When LiAlAs2O7 (C2) is calculated with r²SCAN, the optical permittivity ε_opt is 3.08, the ionic dielectric constant is 7.17, the refractive index (RI) is 1.75, the birefringence is 0.024, the sub-gap reflectivity R is 0.075 and the αe is 11.6 Å³ per formula unit.

We ran r²SCAN+U and HSE06 on Na2CrCl4 (P21/c) and found that its optical permittivity ε_opt is 2.76, its ionic dielectric constant is 4.25, its refractive index (RI) is 1.66, its birefringence is 0.053, its sub-gap reflectivity R is 0.062 and its αe is 13.9 Å³ per formula unit.